[r2SCAN] Y₃Rh₇P₄ in #12: average interband ε₂ between 800 and 2500 nm = 30
[r2SCAN] CsKSnF6 in P312: Sn 5p orbital occupancy per atom = 0.7, mean energy of the filled tin 5p states measured from the valence band edge = -2.34 eV, F 2p orbital occupancy per atom = 5.7, mean energy of the filled fluorine 2p states measured from the valence band edge = -0.85 eV
[r2SCAN+U] CeB₂O₄Cl in #2: Ce atomic magnetic moment μ(Ce) = 0.95 μB
[r2SCAN] magnesium selenate in #82: hole effective mass mh* in the (001) plane = 50 m_0
[r2SCAN shifted to the HSE06 gap with spin–orbit coupling] Rb₃BiSb₂O₆ in #164: computed optical absorption onset relative to Eg = 0.06 eV, direct absorption onset at α = 10 μm⁻¹ = 3.13 eV, α at 589 nm (direct transitions only) = 2.5 per μm, ideal PCE at 0.5 μm absorber thickness (direct transitions only) = 23.9 %
[HSE06] C₁₄H₁₄CuN₈O₁₂ in #2: computed Eg^dir = 3.43 eV
[r2SCAN] La2CoGa6 in Fm-3m: ΔHf = -0.55 eV/atom
[r2SCAN+rVV10] Tl₂HgReCl₈ in #2: computed energy gap = 1.80 eV
[r2SCAN] CaLaNi₂Al₄ in #38: bulk modulus B0 = 73 GPa
[r2SCAN+rVV10] C₁₀H₁₀Br₈N₂Sn in #2: bulk modulus B0 = 14 GPa
[r2SCAN] La4CoPd in C2/c: dNN(La–Co) = 2.68 Å, dNN(La–Pd) = 2.90 Å
[r2SCAN+rVV10] FrAs₂Se₄ in #2: ΔE_hull = 11 meV/atom, mass per unit volume = 5.48 g cm⁻³, ΔEf with SOC = -0.458 eV/atom
[HSE06] Cs₂NaMo₃F₁₂ in #166: computed energy gap = 3.50 eV
[r2SCAN with spin–orbit coupling] RbNa₂Tl₃Cl₆ in #12: valence-band spin splitting = 0.00 meV, valence-band spin-splitting strength αv = 0.00 eV Å, conduction band spin-splitting energy = 0.00 meV, conduction band spin splitting parameter αc = 0.00 eV Å
[r2SCAN+U] Ba2CuFe2F14 in P-1: Ba 5p orbital occupancy per atom = 6.0, mean energy of the filled barium 5p states measured from the valence band edge = -9.54 eV, Cu 3d orbital occupancy per atom = 8.8, mean energy of the filled copper 3d states measured from the valence band edge = -4.44 eV, Fe 3d orbital occupancy per atom = 5.5, mean energy of the filled iron 3d states measured from the valence band edge = -5.66 eV
[r2SCAN+rVV10] lead selenide in #186: CBM effective mass = 0.19 m_0; vs measured: PbSe (Fm-3m): electron mass 0.07 m_e (300 K)